Computed values

Within scalar-relativistic LDA, a two-atom system of uncharged K and Br in free space (lowest electronic state found, relative to the separate atoms) (remark: not checked against measurements) is found to have an interaction energy at a separation of 0.5 Å of 1239.0 eV, an interaction energy at a separation of 0.6 Å of 697.7 eV, an interaction energy at a separation of 0.7 Å of 431.1 eV, an interaction energy at a separation of 0.8 Å of 281.3 eV, an interaction energy at a separation of 0.9 Å of 187.3 eV and an interaction energy at a separation of 1 Å of 124.7 eV. Within harmonic transition-state theory on rev-vdW-DF2, the reaction N(CH3)2* + NH3* → HN(CH3)2* + NH2* on Mo/N-terminated β-Mo2N(001) (remark: this method missed its lab check on barriers) is found to have a log10 of the backward rate constant in site⁻¹ s⁻¹ at 300 °C and unit coverages of 11.1. gaseous SiClI (name: chloroiodosilylene) was studied in CCSD(T)//ωB97X-D3(BJ) (remark: not checked against measurements), where its EA_vert equals 1.22 eV, its adiabatic electron affinity (EA_a) equals 1.51 eV and its vertical detachment energy of the anion equals 1.65 eV. Within rev-vdW-DF2, solid Ta(NtBu)(NMe2)3 (molecular crystal, space group R-3, 2 formula units per primitive cell, hypothetical packing copied from the Nb analogue, an ordered model of a disordered crystal) is found to have an average length of the Ta–N bonds of 1.956 Å, a min. intermol. C-H dist. of 2.96 Å, a closest approach of hydrogen atoms in different molecules of 2.41 Å and a min. intermol. N-H dist. of 2.91 Å. The ligand transfer F* + Sn(acac)2 → acac* + SnF(acac), which hands acac to a top Zr atom (originally bonded to 6 F) on (100) surface of β-ZrF4 (1.54 nm² cell) was studied in r²SCAN+rVV10, where its O-Zr separation at the saddle point (bond formed in the reaction) equals 2.06 Å, its Sn-F separation at the saddle point (bond formed in the reaction) equals 2.52 Å, its Sn-O interatomic distance at the saddle point, shorter of two bonds the reaction breaks equals 2.31 Å, its Sn-O distance at the transition state, a bond that the reaction breaks, longer of two equals 2.78 Å, its r(F-Zr) at the TS, bond broken equals 1.96 Å and its lower limit of the imaginary vibrational frequency at the transition state equals 38 cm-1. Within hybrid DFT (HSE06), Sr on Hf's site in HfO2 (Pca21) is found to have a free-to-bound emission linewidth at 300 K (electron capture in charge state -1) of 0.82 eV. Within harmonic transition-state theory on RPBE//rev-vdW-DF2, the reaction Ni(iPr-dad)2* → Ni(iPr-dad)* + iPr-dad* on Al/Ni-terminated NiAl(110) (iPr-dad: 1,4-diisopropyl-1,4-diazabutadiene) (remark: DFT didn't follow the whole path) is found to have a log10 of the backward rate constant in site⁻¹ s⁻¹ at 300 °C and unit coverages of -5.8 and a log10 γ at 300 °C, γ = reaction probability per gas-surface collision of -21.4. Within LAK + Boltzmann transport with a constant mean free path, SrOs2P2 (I4/mmm) (r2SCAN structure) (remark: not checked against measurements) is found to have a three-axis average of the transverse orbital MR at a field-mean free path product of 100 T nm of 0.39 %, a three-axis average of the transverse orbital MR at a field-mean free path product of 1000 T nm of 23 %, an ordinary (orbital) longitudinal magnetoresistance averaged over three axes at a field–mean-free-path product of 100 T nm of 0.048 % and an ordinary (orbital) longitudinal magnetoresistance averaged over three axes at a field–mean-free-path product of 1000 T nm of 1.9 %. loss of hydrogen to the surface, cyclo[CH(CH2CH3)CH2CH2CH2CH2]* → cyclo[C(CH2CH3)CH2CH2CH2CH2]* + H*, on Ni-terminated δ-Ni2Si(100) (axes b < a < c) was studied in r²SCAN+rVV10//rev-vdW-DF2 (remark: not checked against measurements), where its ΔE of reaction with adsorbates at infinite separation equals 0.25 eV. Within DFT (r2SCAN), an unsupported (100) film with a thickness of 0.77 nm, made of nickel monosilicide (Pnma, orthorhombic) (12 atomic layers, both faces Si-terminated and cut 0.87 Å above the next Ni layer, with 5.4 O atoms/nm² adsorbed in an ordered layer on the top face) is found to have a relaxed interlayer spacing d_1,2 (layers numbered from the top) of 0.945 Å, a relaxed interlayer spacing d_2,3 (layers numbered from the top) of 0.109 Å and a relaxed interlayer spacing d_3,4 (layers numbered from the top) of 0.857 Å. Within r²SCAN+rVV10, the reaction N-AlEt2* + NH3 + NH3 → N-AlEt(NH2)* + C2H6 + NH3 (co-reactant's ligand exchange; following N-H* + AlEt3 → N-AlEt2* + C2H6; the grafted Al is bonded to one N and one NH2 of the surface) on AlN(10-10) with Al-NH2 and N-H surface groups, one on each top Al and N atom (0.93 nm² cell) is found to have a Bader charge of the reacting Al atom at the transition state of 2.47 e and a Bader charge of the reacting C atom at the transition state of -0.50 e. the silylation channel of the gas-phase SiCl(CH3)3 + Si2H6 reaction leading to CH3SiCl(CH3)SiH3 + SiH3CH3 was studied in ωB97M-V//ωB97X-D3(BJ) (remark: not checked against measurements), where its Δ‡H at 298 K (singlet PES, referenced to separated reactants) equals 333.1 kJ mol⁻¹.